Calculated properties

r2SCAN predicts that the 193Ir Mössbauer spectrum of Y5IrIn4 in P4/mmm has an isomer shift (IS) at the Ir site relative to Ir metal of 1.64 mm/s. r2SCAN predicts that the 193Ir Mössbauer spectrum of CuIrSiS4 in Imma has an isomer shift (IS) at the Ir site relative to Ir metal of -0.70 mm/s. r2SCAN gives the 193Ir Mössbauer spectrum of Ir2CrGe in I4/mmm an isomer shift (IS) at the Ir site relative to Ir metal of -0.33 mm/s. r2SCAN gives the 193Ir Mössbauer spectrum of Ti3IrO in I4/mcm an isomer shift (IS) at the Ir site relative to Ir metal of 1.71 mm/s. r2SCAN gives the 193Ir Mössbauer spectrum of Ti4FeIr in P4/mmm an isomer shift (IS) at the Ir site relative to Ir metal of 1.49 mm/s. r2SCAN predicts that the 193Ir Mössbauer spectrum of Mg2Ir2Zn in Immm has an isomer shift (IS) at the Ir site relative to Ir metal of 1.30 mm/s. r2SCAN gives the 193Ir Mössbauer spectrum of Y4Mg3Ir2 in P2/m an isomer shift (IS) at the Ir site relative to Ir metal of 2.23 mm/s. r2SCAN+rVV10 gives the 193Ir Mössbauer spectrum of Cs3IrBr7 in P4/mbm an isomer shift (IS) at the Ir site relative to Ir metal of -1.18 mm/s. r2SCAN+rVV10 gives the 193Ir Mössbauer spectrum of ordered La3IrSe1.5S0.5 in C2/m an isomer shift (IS) at the Ir site relative to Ir metal of 3.86 mm/s. r2SCAN predicts that the 193Ir Mössbauer spectrum of Ca2NiIrSn4 in Amm2 has an isomer shift (IS) at the Ir site relative to Ir metal of -0.35 mm/s. r2SCAN gives the 193Ir Mössbauer spectrum of ScCoIrB2 in I-4m2 an isomer shift (IS) at the Ir site relative to Ir metal of 1.27 mm/s. r2SCAN predicts that the 193Ir Mössbauer spectrum of Y2Ir2Al in C2/c has an isomer shift (IS) at the Ir site relative to Ir metal of 1.57 mm/s. r2SCAN predicts that the 193Ir Mössbauer spectrum of Ir2B3 in P63/mmc has an isomer shift (IS) at the Ir site relative to Ir metal of 0.63 mm/s. r2SCAN gives the 193Ir Mössbauer spectrum of Ti6IrN in P-1 an isomer shift (IS) at the Ir site relative to Ir metal of 2.18 mm/s. r2SCAN predicts that the 193Ir Mössbauer spectrum of V6IrGa in Amm2 has an isomer shift (IS) at the Ir site relative to Ir metal of 2.16 mm/s. r2SCAN predicts that the 193Ir Mössbauer spectrum of SrIrInSn in R3m has an isomer shift (IS) at the Ir site relative to Ir metal of -0.07 mm/s. r2SCAN gives the 193Ir Mössbauer spectrum of BaRhIrGa2 in I-4m2 an isomer shift (IS) at the Ir site relative to Ir metal of -0.08 mm/s. r2SCAN+rVV10 predicts that the 193Ir Mössbauer spectrum of Ba6IrP in P-31m has an isomer shift (IS) at the Ir site relative to Ir metal of 3.15 mm/s. r2SCAN predicts that the 193Ir Mössbauer spectrum of La4IrAu in P21/m has an isomer shift (IS) at the Ir site relative to Ir metal of 2.90 mm/s. r2SCAN gives the 193Ir Mössbauer spectrum of LaY2Ir2PtZn3 in Amm2 an isomer shift (IS) at the Ir site relative to Ir metal of 2.11 mm/s. r2SCAN predicts that the 193Ir Mössbauer spectrum of La2IrSn3 in Cm has an isomer shift (IS) at the Ir site relative to Ir metal of -0.03 mm/s. r2SCAN predicts that the 193Ir Mössbauer spectrum of GdIrCu in Imma has an isomer shift (IS) at the Ir site relative to Ir metal of 0.96 mm/s. r2SCAN predicts that the 193Ir Mössbauer spectrum of ZrRhIrSn in F-43m has an isomer shift (IS) at the Ir site relative to Ir metal of 0.15 mm/s. r2SCAN predicts that the 193Ir Mössbauer spectrum of Y2IrZn in Fm-3m has an isomer shift (IS) at the Ir site relative to Ir metal of 1.69 mm/s and a quadrupolar splitting for Ir of 0.00 mm/s.